Task: estimate the DFT-HSE06 result for Bi1 Cs4 Cu2 P1 (Amm2).
Answer: calculated direct gap Eg,dir 1.553 eV and median optical transition energy 3.965 eV

Q: What does TPSSh give for Mg2 O6 Sn3 Zn1 (Pm)?
A: The calculated direct gap Eg,dir is 2.086 eV and the median optical transition energy is 5.945 eV.